We ran HSE06 with independent particles on AgZn2InTe4 (space group No. 121) (wavelength: 248) and found that its absorption coefficient at 248 nm on HSE06's bands is 97.34 per μm and its electronic permittivity by independent particles on HSE06's bands is 7.56.
When CaBeAsP (space group No. 11) (wavelength: 248) is calculated with HSE06 with independent particles, the absorption coefficient at 248 nm on HSE06's bands is 119.03 per μm and the electronic permittivity by independent particles on HSE06's bands is 9.42.
When ZnGaSbTe (space group No. 160) (wavelength: 248) is calculated with HSE06 with independent particles, the absorption coefficient at 248 nm on HSE06's bands is 133.41 per μm and the electronic permittivity by independent particles on HSE06's bands is 9.47.